Simulation summary

rhombohedral CeBr2F [R3m] | r2SCAN+rVV10 | heat of formation -2.95 eV per atom
AuInSn [Pnma] | DFT (r2SCAN) | heat of formation -0.19 eV per atom
CaCu5-type LaCu5 | DFT (r2SCAN) | heat of formation -0.14 eV per atom; vs lab value: formation enthalpy -75.7 kJ/mol (298 K)
tetragonal BiF4 [I4_1/amd] | DFT (r2SCAN) | heat of formation -2.15 eV per atom
monoclinic Ba2As2Se5 [P2_1] | r2SCAN+rVV10 | heat of formation -1.22 eV per atom
Ba5CmO6 [C2/m] | DFT (r2SCAN) | heat of formation -2.79 eV per atom
orthorhombic ScNb2B4 [Immm] | DFT (r2SCAN) | heat of formation -0.87 eV per atom
tetragonal YPtB4 [I4/mmm] | DFT (r2SCAN) | heat of formation -0.67 eV per atom
monoclinic Y6CSe3S2 [C2/m] | DFT (r2SCAN) | heat of formation -1.95 eV per atom
monoclinic PbSeO3 (lead selenite) [P2_1/c] | DFT (r2SCAN) | heat of formation -1.12 eV per atom; vs lab value: PbSeO3 (P21/m): formation enthalpy -532.08 kJ/mol (single crystal, 298 K, solution calorimetry)
tetragonal Ir2TaGa [P4/mmm] | DFT (r2SCAN) | heat of formation -0.64 eV per atom
tetragonal SrCu4BiP2 [P4/mmm] | DFT (r2SCAN) | heat of formation -0.34 eV per atom
orthorhombic Ba5Ca6 [Immm] | DFT (r2SCAN) | heat of formation 0.08 eV per atom
NaLiUF6 [P42nm] | r2SCAN+U | heat of formation -3.56 eV per atom
NaP4N7 [Pmn21] | DFT (r2SCAN) | heat of formation -0.60 eV per atom
triclinic C10H9ClO2 [P-1] | r2SCAN+rVV10 | heat of formation -0.24 eV per atom
tetragonal Ti5WFe4 [P4/mmm] | DFT (r2SCAN) | heat of formation -0.14 eV per atom
monoclinic PtBi5 [Cm] | r2SCAN+rVV10 | heat of formation -0.03 eV per atom
KGaTe3 [P1] | r2SCAN+rVV10 | heat of formation -0.62 eV per atom
Sc2CoSi [Amm2] | DFT (r2SCAN) | heat of formation -0.54 eV per atom
trigonal Ba2H3Cl [P-3m1] | DFT (r2SCAN) | heat of formation -1.25 eV per atom
orthorhombic KNiPaS3 [Cmcm] | DFT (r2SCAN) | heat of formation -1.58 eV per atom
trigonal NiVBr6 [P-31m] | r2SCAN+U+rVV10 | heat of formation -0.70 eV per atom
monoclinic Cs6HBr5 [C2/m] | r2SCAN+rVV10 | heat of formation -1.72 eV per atom
monoclinic Li3CeY2Se6 [C2/m] | DFT (r2SCAN) | heat of formation -1.95 eV per atom
Ba2AlNbO6 [Fm-3m] | DFT (r2SCAN) | heat of formation -3.23 eV per atom
monoclinic Pd5Au7 [C2/m] | DFT (r2SCAN) | heat of formation -0.06 eV per atom
monoclinic europium orthosilicate | DFT (r2SCAN) | heat of formation -3.23 eV per atom
triclinic Mn2Fe3Sn(PO4)6 [P1] | r2SCAN+U | heat of formation -2.24 eV per atom
orthorhombic Mo2CoRh5 [Amm2] | DFT (r2SCAN) | heat of formation -0.20 eV per atom
rhombohedral Rb2NbTe3O12 [R-3m] | DFT (r2SCAN) | heat of formation -1.65 eV per atom
trigonal PbAlRuO6 [P-31c] | DFT (r2SCAN) | heat of formation -1.65 eV per atom